| crystal | symmetry | system | theory | remark | result |
|---|---|---|---|---|---|
| Ag2SnF7 | C2/c | - | r2SCAN+rVV10 | - | shear modulus of elasticity 8 GPa; Young's modulus (Y) 22 GPa |
| (022̄1)-oriented Ba₃O₆Sn₂Sr surface | P3̄m1 | - | DFT-r2SCAN | perhaps lowered by a distortion | surface formation energy 0.68 J m-2 |
| As₃PSi₂Zn₂ | C2 | - | DFT-HSE06 | - | average volume per atom 21.0 Å^3/atom |
| SrLaAu3 | Cmcm | - | DFT-r2SCAN | - | ρ_calc 10.27 g/cm^3; energy above the convex hull of competing phases 44 meV/atom; cohesive energy E_c 4.01 eV per atom; DOS(E_F) 0.72 per eV per atom |
| CaCl₁₀Sr₄ | I4/m | - | DFT-HSE06 | - | calculated smallest direct band-gap energy E_g,dir 6.68 eV |
| (1 0 0)-oriented BiLi₂Na surface | Fm3̄m | - | DFT-r2SCAN | - | surface formation energy 0.60 J m-2 |
| Ga₂ZnZr | P4/mmm | - | DFT-r2SCAN | - | K_0 112 GPa |
| lutetium stannate (Lu₂Sn₂O₇) | Fd3̄m | gap: G0W0, wavelength: 589, thickness: 500 | r2SCAN with independent particles and G0W0's gap, where absorption reaches 1 per μm | 0.47 eV above the gap | optical absorption edge taken at α = 1 μm⁻¹ 5.47 eV |